Simulation summary

At the DFT-HSE06 level, trigonal TaHfS3Se (P3m1) (in the unit cell of VHfS3Se) shows a density of states within about 0.2 eV of the Fermi energy of 0.336 states/eV per atom.
According to DFT-r2SCAN, Sc3CoAl3Sn2 (P-62m) (on the lattice of Sc3CoAl3Ge2) has a room-temperature resistivity of 22.6 micro-ohm cm.
At the GW (G0W0@PBEsol) level, monoclinic HgAl2Se2 (C2/m) shows a calculated band-gap energy of 1.90 eV.
At the DFT-PBEsol level, VNbGe4 (C2/m) (remark: without LO-TO splitting) shows a highest Γ-point phonon frequency of 253 1/cm.